DFT results

interstitial O near the interface of monoclinic ZrO2(001) on amorphous SiO2 (2.4 Å into the monoclinic ZrO2 from interface 1, bonded to 1 O at charge +2, bonded to 1 Si + 1 Zr at charge -2) was studied in hybrid DFT (HSE06) (remark: one site in one model; a metastable level; the defect moves or rebonds away from this site; this method missed its lab check), where its vertical level above valence band of monoclinic ZrO2 (charge +1 to 0) equals 2.80 eV, its relaxation energy after the vertical transition (charge +1 to 0) equals 1.74 eV, its vertical level above valence band of monoclinic ZrO2 (charge 0 to +1) equals -0.02 eV, its relaxation energy after the vertical transition (charge 0 to +1) equals 1.08 eV and its mass-weighted displacement ΔQ between the charge states (+1/0) equals 3.8 amu^½ Å.